According to DFT-r2SCAN, a substitutional N impurity at the O site next to a substitutional C impurity at the O site (NO–CO) in c-indium oxide (charge +3, C1 symmetry, local vibrational mode: the 6th highest of 7) (remark: its lab check passed, but had no case like this) has a change in harmonic vibrational frequency on ¹⁵N labelling of the ¹⁴N atom of the defect of -5.1 cm^-1 and a harmonic vibrational frequency shift on substituting ¹³C for the defect's ¹²C of -2.6 cm^-1.
At the r2SCAN-D4//ωB97X-D3(BJ) level, the gas-phase ion-pair formation e⁻ + GeCl2(NMe2) → GeCl(NMe2)⁺ + Cl⁻ + e⁻ (remark: not checked against measurements) shows a thermochemical threshold at 0 K of 6.85 eV.